Simulation summary

## Si–Si bond scission by NH2O⁻ in water for the silicon model cluster SiH2F–SiH3, 3 additional explicit H₂O, etchant at 1 mol L⁻¹, associative reaction path
ωB97M-V/SMD//B3LYP-D4 results
remark: this method missed its lab check
electronic energy of the pre-reaction complex with respect to the separated reactants: -27.0 kJ mol⁻¹
electronic energy of the first intermediate (adduct) relative to the separated reactants: -92.7 kJ mol⁻¹
Eel(TS2, Si–O forming) − Eel(separated reactants): -60.7 kJ mol⁻¹
electronic energy ΔE of intermediate 2 (adduct) referenced to the free reactants: -69.4 kJ mol⁻¹
electronic energy of the third transition state relative to the separated reactants (Si-Si breaks): -60.0 kJ/mol
relative electronic energy of the third intermediate, post-cleavage with a new group bonded to the central atom, referenced to the infinitely separated reactants: -98.1 kJ mol⁻¹

## Si–Si scission by aqueous HF/H3O⁺ in SiH(OH)2-SiH3 (Si cluster model), 3 extra explicit H2O, [preassociated etchant] = 1 M, associative mechanism
ωB97M-V/SMD//B3LYP-D4 results
remark: this method missed its lab check
electronic energy of the pre-reaction complex with respect to the separated reactants: -43.0 kJ mol⁻¹
electronic energy change from the isolated reactants to the first TS (silicon–fluorine bond formation and 2 hydrogen transfers): -3.3 kJ mol⁻¹
electronic energy of the first intermediate (adduct) relative to the separated reactants: -18.5 kJ mol⁻¹
second-transition-state electronic energy ΔE measured from the isolated reactants (Si–Si bond scission): 24.5 kJ mol⁻¹
electronic energy change from the isolated reactants to the second intermediate (bond cleaved, center bearing a new group): 10.2 kJ mol⁻¹
ΔE(TS3) vs. separated reactants (3 H transfers): 24.9 kJ mol⁻¹

## H2O2 cleavage of the Al-N bond in AlF2(H2O)-NHAl(OH)2(H2O), a cluster model of AlN, in aqueous solution, with the O-O bond of H2O2 left intact, pathway with the entering group first bound to the metal, at 1 M etchant with 3 more explicit waters
ωB97M-V/SMD//B3LYP-D4 results
remark: this method missed its lab check; includes the metal's uptake of water; the metal may hold too few waters; forms with a further bridge, which can be much lower, were left out
electronic energy of the pre-reaction complex with respect to the separated reactants: -103.9 kJ mol⁻¹
electronic energy ΔE of the first TS (formation of the aluminum-oxygen bond) with the isolated reactants as zero: -66.8 kJ mol⁻¹
INT electronic energy vs. separated reactants (non-water ligand added to metal, target bond unbroken): -87.5 kJ mol⁻¹
electronic energy of TS2 (Al-N bond cleavage and H transfer) relative to the separated reactants: -20.0 kJ mol⁻¹
electronic energy of the product complex relative to the isolated reactants: -126.4 kJ mol⁻¹

## Si–C bond breaking by HF molecules in aqueous solution for SiF3–CH2OH, a cluster model of an unexposed or plasma-treated low-k dielectric film, 3 additional explicit H₂O, etchant at 1 mol L⁻¹, associative reaction path
ωB97M-V/SMD//B3LYP-D4 results
remark: this method missed its lab check
electronic energy of the pre-reaction complex with respect to the separated reactants: -28.9 kJ mol⁻¹
electronic energy change from the isolated reactants to the first TS (silicon–fluorine bond formation and 2 hydrogen transfers): -23.1 kJ mol⁻¹
ΔEel(separated reactants → intermediate adduct): -71.5 kJ mol⁻¹
electronic energy of the second transition state relative to the separated reactants (Si-O forms, Si-C breaks and 3 H transfers): 71.3 kJ/mol
electronic energy of the product complex relative to the isolated reactants: -177.4 kJ mol⁻¹

## aqueous cleavage of the Si-C bond of Si(OH)2-CH2 in the ring Si(OH)2CH2(SiH2CH2) (a cluster model of SiC or SiCO) by HF, 3 additional explicit H₂O, etchant at 1 mol L⁻¹, associative reaction path
ωB97M-V/SMD//B3LYP-D4 results
remark: this method missed its lab check
electronic energy of the pre-reaction complex with respect to the separated reactants: -30.9 kJ mol⁻¹
ΔE_elec of TS1 (Si–F formation, H transfer) vs. separated reactants: 6.7 kJ mol⁻¹
ΔEel(separated reactants → intermediate adduct): -8.3 kJ mol⁻¹
ΔE‡_elec (separated reactants → TS2, Si–C bond rupture, 2 × H transfer): 35.3 kJ mol⁻¹
electronic energy of the product complex relative to the isolated reactants: -228.0 kJ mol⁻¹

## aqueous-phase rupture of the Si–O linkage by the OH⁻ ion in tin silicate modeled as the cluster Si(OH)3-OSn(OH)3, 3 additional explicit H₂O, etchant at 1 mol L⁻¹, associative reaction path
ωB97M-V/SMD//B3LYP-D4 results
remark: this method missed its lab check; includes the metal's uptake of water; the metal may hold too few waters; forms with a further bridge, which can be much lower, were left out
electronic energy of the pre-reaction complex with respect to the separated reactants: -187.6 kJ mol⁻¹
ΔE_elec of TS1 (Si–O formation, H transfer) vs. separated reactants: -117.5 kJ mol⁻¹
ΔEel(separated reactants → intermediate adduct): -152.2 kJ mol⁻¹
electronic energy of the second transition state (Si–O bond breaking) with respect to the isolated reactants: -144.1 kJ mol⁻¹
electronic energy of the product complex relative to the isolated reactants: -175.5 kJ mol⁻¹

## H3PO4-induced Ti–O bond scission in Ti(OSiH3)2(OH)-OSiH3 (a cluster representing titanium silicate) in water, pathway with the entering group first bound to the metal, at 1 M etchant with 3 more explicit waters
ωB97M-V/SMD//B3LYP-D4 results
remark: this method missed its lab check; includes the metal's uptake of water; the metal may hold too few waters; forms with a further bridge, which can be much lower, were left out
electronic energy of the pre-reaction complex with respect to the separated reactants: -96.2 kJ mol⁻¹
electronic energy ΔE of the first TS (formation of the titanium-oxygen bond) with the isolated reactants as zero: -46.6 kJ mol⁻¹
electronic energy of intermediate I1 (bond retained, non-aqua ligand newly attached to the metal) measured from the separated-reactant limit: -116.7 kJ mol⁻¹
electronic energy ΔE of the second TS (transfer of H) measured from the separated reactants: -83.1 kJ mol⁻¹
electronic energy, with respect to the isolated reactants, of the second intermediate with the bond unbroken and a new group other than H2O bound to the metal centre: -92.7 kJ mol⁻¹
electronic energy of the product complex relative to the isolated reactants: -90.8 kJ mol⁻¹

## reaction of the OH⁻ anion with Al(OH)2(H2O)–PH2 (model compound for AlP) that cleaves the Al–P linkage in water, microsolvated by 3 additional H2O, c(etchant) = 1 mol/L, bond hydrolysis
ωB97M-V/SMD//B3LYP-D4 results
remark: this method missed its lab check; includes the metal's uptake of water; the metal may hold too few waters
electronic energy of the pre-reaction complex with respect to the separated reactants: -144.7 kJ mol⁻¹
electronic energy of the first transition state relative to the separated reactants (Al-P breaks): -105.8 kJ/mol
electronic energy of the intermediate relative to the separated reactants (with the bond broken and no new group other than water on the metal): -119.7 kJ/mol
electronic energy ΔE of the second TS (transfer of H) measured from the separated reactants: -120.1 kJ mol⁻¹
electronic energy of the product complex relative to the isolated reactants: -203.8 kJ mol⁻¹

## aqueous cleavage of the Si-N bond of Si(OPO(OH)2)(OH)2-NHSiH3 (a cluster model of nitride in phosphoric acid) by OH⁻ with N(CH3)4⁺, 3 extra explicit H2O, [preassociated etchant] = 1 M, associative mechanism
ωB97M-V/SMD//B3LYP-D4 results
remark: this method missed its lab check
electronic energy of the pre-reaction complex with respect to the separated reactants: -175.5 kJ mol⁻¹
ΔE_elec of TS1 (Si–O formation, H transfer) vs. separated reactants: -123.8 kJ mol⁻¹
ΔEel(separated reactants → intermediate adduct): -189.8 kJ mol⁻¹
electronic energy of the second transition state (Si–N bond breaking) with respect to the isolated reactants: -176.7 kJ mol⁻¹
electronic energy of the product complex relative to the isolated reactants: -212.2 kJ mol⁻¹

## the aqueous cleavage of the Ge-F bond of Ge(OH)3-F by HF with H3O⁺, 3 further explicit waters, etchant at 1 mol/L, its parts already together, associative path
ωB97M-V/SMD//B3LYP-D4 results
remark: this method missed its lab check
electronic energy of the pre-reaction complex with respect to the separated reactants: -44.0 kJ mol⁻¹
ΔE_elec of TS1 (Ge–F formation, H transfer) vs. separated reactants: -39.1 kJ mol⁻¹
ΔEel(separated reactants → intermediate adduct): -78.8 kJ mol⁻¹
electronic energy of TS2 (Ge-F bond cleavage and H transfer) relative to the separated reactants: -39.0 kJ mol⁻¹
electronic energy of the product complex relative to the isolated reactants: -44.2 kJ mol⁻¹

## Si(NHSiH3)(OH)2-NHSiH3 + 2 HF reaction in water (Si–N cleavage, silicon nitride cluster model), 3 extra explicit H2O, [preassociated etchant] = 1 M, associative mechanism
ωB97M-V/SMD//B3LYP-D4 results
remark: this method missed its lab check
electronic energy of the pre-reaction complex with respect to the separated reactants: -50.0 kJ mol⁻¹
electronic energy ΔE of the first TS (formation of the silicon-fluorine bond) with the isolated reactants as zero: -29.2 kJ mol⁻¹
electronic energy of the first intermediate (adduct) relative to the separated reactants: -92.1 kJ mol⁻¹
electronic energy ΔE of intermediate 2 (adduct) referenced to the free reactants: -93.2 kJ mol⁻¹
electronic energy of the second transition state (Si–N bond breaking) with respect to the isolated reactants: -71.8 kJ mol⁻¹
electronic energy of the product complex relative to the isolated reactants: -113.6 kJ mol⁻¹

## the aqueous cleavage of the Cd-Te bond of Cd(OH)(H2O)2-TeH (a cluster model of CdTe) by water, 3 further explicit waters, in pure water, hydrolysis
ωB97M-V/SMD//B3LYP-D4 results
remark: this method missed its lab check; a structure keeps a stray imaginary mode; includes the metal's uptake of water; the metal may hold too few waters
electronic energy of the pre-reaction complex with respect to the separated reactants: -77.2 kJ mol⁻¹
ZPE-uncorrected electronic energy of the Cd–Te scission saddle point relative to the separated-reactant limit: -8.9 kJ mol⁻¹
electronic energy of the product complex relative to the isolated reactants: -6.5 kJ mol⁻¹